| crystal | space group | functional | formation energy [eV/atom] | expt. |
|---|---|---|---|---|
| Ge2Te3 | P-31m | r²SCAN+rVV10 | -0.04 | - |
| SrBiFeTiO6 | R3 | r²SCAN+U | -2.48 | - |
| zinc-blende indium arsenide | F-43m | r2SCAN meta-GGA | -0.39 | formation enthalpy -58.6 kJ/mol, or -0.304 eV/atom (298 K) |
| BaFeO3 | Pm-3m | DFT (PBEsol) | -2.02 | - |
| sodium metaborate (NaBO2) | R-3c | r2SCAN meta-GGA | -2.44 | formation enthalpy -2.531 eV/atom (298 K) |
| AgCdGaTe3 | I-42d | r²SCAN+rVV10 | -0.36 | - |
| double perovskite calcium magnesium tungstate | - | r2SCAN meta-GGA | -3.01 | - |
| WMoO4 | P-1 | HSEsol | -2.00 | - |
| LaCuSi | P63/mmc | r2SCAN meta-GGA | -0.67 | - |
| In2Ga4O9 | P-3c1 | r2SCAN meta-GGA | -1.96 | - |
| AlB2-type TaB2 | P6/mmm | DFT (PBEsol) | -0.72 | formation enthalpy -51.7 kcal/mol (298 K) |
| rock-salt BaTe | Fm-3m | r2SCAN meta-GGA | -2.12 | formation enthalpy -266 kJ/mol (NaCl type (B1), 298 K) |
| Ni6(P3O10)(P2O7)2 | P21/m | r²SCAN+U | -2.07 | - |
| Ir5Sn7 | I4mm | r2SCAN meta-GGA | -0.27 | - |
| Cu6InO8 | Fm-3m | r2SCAN meta-GGA | -0.91 | - |
| palmierite-type Ba3Nb2O8 | - | r2SCAN meta-GGA | -3.16 | - |
| Cs3Mn3V4O16 | P-1 | r²SCAN+U | -2.33 | - |
| CoAs | Pnma | r2SCAN meta-GGA | -0.19 | formation enthalpy -56.9 kJ/mol |
| SrPd3O4 | Pm-3n | r²SCAN+rVV10 | -1.37 | - |
| erbium tantalate (ErTaO4) | C2/c | r2SCAN meta-GGA | -3.59 | - |
| Fe3Co4Ga | P4/mmm | r2SCAN meta-GGA | -0.24 | - |
| RbK(OH)2 | I4/m | r²SCAN+rVV10 | -1.45 | - |
| beta-cadmium diphosphide | - | r2SCAN meta-GGA | -0.20 | - |
| InV4Te8 | C2/m | r²SCAN+rVV10 | -0.49 | - |
| wurtsalt ZnZrN2 | - | r2SCAN meta-GGA | -1.12 | - |
| TiPd6Cu | P4/mmm | r2SCAN meta-GGA | -0.38 | - |
| AlTiN2 | P4/mmm | r2SCAN meta-GGA | -1.52 | - |
| scandium oxide (Sc2O3) | R-3c | SCAN | -3.87 | Sc2O3 (Ia-3): formation enthalpy -1906.7 kJ/mol (298 K) |
| Ag2SnF7 | C2/c | r²SCAN+rVV10 | -1.97 | - |
| PZT 50/50 (Pb2ZrTiO6) | I4mm | r2SCAN meta-GGA | -2.62 | - |
| Sm2Os2Al | Immm | r2SCAN meta-GGA | -0.36 | - |
| SrZrP2 | R-3m | r2SCAN meta-GGA | -1.43 | - |